Calculated properties

zinc-blende silicon carbide, molybdenum-on-silicon substitution (Mo_Si), μ_tot(q = +2) = 0 μB, μ_tot(q = +1) = 1 μB
functional: DD-r²SCAN
mass-weighted displacement ΔQ between the charge states (+2/+1): 0.58 amu^½ Å
largest displacement of an atom between the charge states (+2/+1): 0.05 Å

diamond cubic Si in Fd-3m, Sn on Si's site next to interstitial C, net spin 0 μB at charge 0 and 1 μB at charge -1
functional: HISS
mass-weighted displacement ΔQ between the charge states (0/-1): 1.33 amu^½ Å
largest displacement of an atom between the charge states (0/-1): 0.13 Å

alpha-quartz silicon dioxide in P3₂21, #154, defect pair of a fluorine-on-oxygen substitution and a carbon-on-silicon substitution (F_O–C_Si), total spin moment of 0 μB in the +1 charge state and 1 μB in the 0 charge state, with a metastable structure in the +1 charge state
functional: HISS
remark: it has rearranged away from the named sites
mass-weighted displacement ΔQ between the charge states (+1/0): 2.25 amu^½ Å
largest displacement of an atom between the charge states (+1/0): 0.26 Å